Simulation summary

Formula & Space group & Case & Theory & Calculated E$_{gap}$ [eV] \\
\hline
monoclinic GaAl$_3$As$_2$P$_2$ & Pm & -3% strain applied along the [010] axis & HSE06@PBE & 1.82 \\